DFT results

Task: estimate the rev-vdW-DF2+U result for a (100)-oriented TiIrO4 surface in Cmmm (9.6 Å film).
Answer: electronic density of states near the Fermi level (within about 0.2 eV) 0.627 states/eV per atom

Task: estimate the r2SCAN result for cesium at the barium position in Ba2ZrRuO6 in P4/mmm (1 in 8).
Answer: energy of substitution 3.92 eV

Task: estimate the PBEsol result for OsRuB4 in Pmm2.
Answer: electronic density of states near the Fermi level (within about 0.2 eV) 0.213 states/eV per atom, Hill-averaged shear modulus GH 178.2 GPa and Young's modulus (Voigt–Reuss–Hill average) 450.2 GPa

Q: What does PBE give for a (001)-oriented rock-salt CsCl surface (13.8 Å film)?
A: The calculated minimum vertical band gap is 4.711 eV.
As measured, bulk CsCl (Pm-3m) has a band gap of 8.1 eV.

Task: estimate the PET-OMat-S (machine-learned potential) result for chlorine at the selenium position in Mo2SeTe3 in P-6m2 (1 in 6) (remark: doubtful: it includes the strain energy of another functional's geometry).
Answer: energy of substitution 0.29 eV

Task: estimate the SCAN result for Sb4Se3Te3 in C2/m (remark: doubtful: it includes the strain energy of another functional's geometry).
Answer: formation energy per atom -0.16 eV per atom

Task: estimate the PBEsol result for a slab cut parallel to the (11-20) plane of SrSi2 (about 10 Å thick, with Ba for the outermost Sr) (remark: doubtful).
Answer: electronic density of states near the Fermi level (within about 0.2 eV) 0.273 states/eV per atom

Task: estimate the PBE result for neutral interstitial boron in WMoN2 in P3m1 (36-atom cell).
Answer: largest host-atom relaxation distance 1.102 angstrom

Q: What does PBE give for a neutral tantalum vacancy in rock-salt TaC (32-atom cell)?
A: The electronic density of states near the Fermi level (within about 0.4 eV) is 0.319 states/eV per atom.

Task: estimate the LDA result for a two-dimensional crystal of PtTe2.
Answer: CBM depth below vacuum 4.26 eV

Q: What does PBEsol give for Cs3RbBr2I2 in I4mm?
A: The formation energy per atom is -1.77 eV per atom.

Task: estimate the MS2 result for HfTi2N3 in R32 (remark: doubtful: it includes the strain energy of another functional's geometry).
Answer: formation energy referenced to the P-6m2 phases of TiN and HfN 2.539 meV atom⁻¹